Calculated properties

Calculations on a Ca_Hf-Li_i pair in baddeleyite-type HfO2 (charge 0, spin 1/2, about C1 symmetry, nucleus: Hf with 7 O at 2.07 to 2.17 Å, 2.07 Å from the atom with the most spin) with DD-PBE0 on HSE06 geometries (remark: this charge is never the stable one) yield a net spin on the atom (in its Voronoi cell) of -0.018 electrons.